First-principles data

Calculations on tetragonal Al₃As₂Sb (No. 119) with HSE06 yield a computed smallest direct gap of 1.899 eV, a hole mass (harmonic mean over directions) of 0.242 m_e, a shear modulus (Hill average) of 39.85 GPa, a Young's modulus (Hill average) of 99.77 GPa, an elastic constant C11 of 126.9 GPa and an elastic constant C12 of 24.50 GPa.
Calculations on trigonal In₆P₂As₃Sb (No. 156) with GFN1-xTB (tight binding) (remark: without LO-TO splitting) yield a highest zone-center phonon frequency of 338 cm-1.
Calculations on H4PbNCl3 (R3) (at 8 GPa) with MS0 yield a volume of 16.1 Å³/atom.
Calculations on orthorhombic ZrMoSi (No. 62) with r²SCAN yield a formation energy of -0.77 eV/atom.
Calculations on HfPdIn (P63/mmc) with MACE-MPA-0 (machine-learned potential) yield a lowest optical phonon at the zone centre (negative if imaginary) of 50.77 cm⁻¹.
Calculations on orthorhombic AlB₂PAs₂ (No. 44) with PET-MAD-S 1.6 (machine-learned potential) yield a bulk modulus of 104 GPa.
With WC, we obtain for hexagonal tin arsenide (No. 194) a volume of 23.8 Å³/atom.
Calculations on tetragonal SrPtGa₂Si (No. 107) with HISS yield a density of states within about 0.2 eV of the Fermi level of 0.323 states/eV per atom.
Calculations on InFeF6 (P-1) with MS1 yield a net magnetic moment of 0.00 μB/atom.
Calculations on monoclinic CaGa₃Ge (No. 8) with PBEsol yield a computed band gap of 0.00 eV.
Calculations on hexagonal SrPdO₃ (No. 186) with PET-MAD-S 1.6 (machine-learned potential) yield an elastic constant C44 of 5.96 GPa and a Poisson's ratio (Hill average) of 0.344.
With HISS+SOC, we obtain for rhombohedral Ba₂LiO₂Br (No. 166) a computed band gap of 4.74 eV.
With r²SCAN, we obtain for tetragonal BaSrTe₂ (No. 123) a lattice constant a of 4.881 Å, a lattice constant c of 6.901 Å, a density of 4.850 g/cm³, a mean distance to the nearest neighbour of 3.450 Å and a shortest distance from Sr to another atom of 3.450 Å.
Calculations on trigonal TaVN₂ (No. 150) with PET-OMAD-S (machine-learned potential) yield a formation energy of -1.23 eV/atom.
With r2SCAN+D3(BJ)-ATM, we obtain for monoclinic Ba₂CaTaO₆ (No. 12) a density of states within about 0.2 eV of the Fermi level of 0.951 states/eV per atom.
Calculations on AgCuHgPbTe4 (I-4) with HSEsol yield a density of states within about 0.2 eV of the Fermi level of 0.078 states/eV per atom.
With PBEsol, we obtain for monoclinic ScGaSe₂O₆F₂ (No. 6) (remark: without LO-TO splitting) a highest zone-center phonon frequency of 865 cm-1.
Calculations on orthorhombic BaPtAs₂ (No. 63) with r²SCAN yield a computed band gap of 0.00 eV.
Calculations on tetragonal Sc₃VRu₄ (No. 123) with HSE06 yield a lowest optical phonon at the zone centre (negative if imaginary) of 74.82 cm⁻¹.
With PBEsol, we obtain for CuAg2SbTe4 (Cmmm) a volume of 24.0 Å³/atom.
With PET-MAD-S 1.6 (machine-learned potential), we obtain for tetragonal Ta₂Hf₂GeSi (No. 99) a shear modulus (Hill average) of 47.26 GPa, a Young's modulus (Hill average) of 128.6 GPa, an elastic constant C11 of 192.2 GPa, an elastic constant C12 of 156.8 GPa, an elastic constant C13 of 82.74 GPa and an elastic constant C33 of 367.7 GPa.
With r²SCAN, we obtain for hexagonal MgTa₃B₈ (No. 191) a density of states within about 0.4 eV of the Fermi level of 0.227 states/eV per atom.
With r²SCAN, we obtain for rhombohedral InRhTe₂ (No. 166) (on the lattice of AuRhTe2) a density of states within about 0.2 eV of the Fermi level of 0.410 states/eV per atom, a mean Fermi velocity of 5.789 10⁵ m/s, a Drude plasma energy (mean over directions) of 4.079 eV, a Drude plasma energy (in the basal plane) of 4.518 eV, a Drude plasma energy (along c) of 3.014 eV and a resistivity times mean free path, ρλ (mean over directions) of 20.53 10⁻¹⁶ Ω m².
Calculations on orthorhombic TlIn₄I₂Br₃ (No. 44) with DD-r2SCANH yield a computed band gap of 1.66 eV.
With PBEsol, we obtain for rhombohedral Cd₂Zn₂Se₃Te (No. 160) a mean electron effective mass of 0.06 m_e.
Calculations on cubic IrGa₂ (No. 225) with r²SCAN yield a phonon-limited resistivity at 300 K of 14.3 μΩ cm.
Calculations on orthorhombic Al₃P₂As (No. 44) with MS0 yield a hole mass (harmonic mean over directions) of 0.380 m_e.
With PET-MAD-S 1.6 (machine-learned potential), we obtain for tetragonal GeSi₃ (No. 115) (+1.6% uniaxial strain along [100]) an energy relative to the unstrained cell of 1.957 meV/atom and a uniaxial stress, positive in tension of 1.972 GPa.
With PBEsol, we obtain for trigonal RuCoPbO₆ (No. 149) (at 6 GPa) a density of states within about 0.2 eV of the Fermi level of 0.446 states/eV per atom, a spin polarisation near the Fermi level of 29.36 % and a largest spin moment on one atom of 0.529 μB.
With WC, we obtain for monoclinic Li₂Ba₂ZrS₅ (No. 12) a volume of 22.9 Å³/atom.
With DSH, we obtain for Rb2Na2SeTe (P4mm) (on the lattice of Cs2Na2SeTe) a computed band gap of 3.34 eV.
With r2SCAN+SOC, we obtain for trigonal CaAl₂SiSn (No. 156) a volume of 23.5 Å³/atom.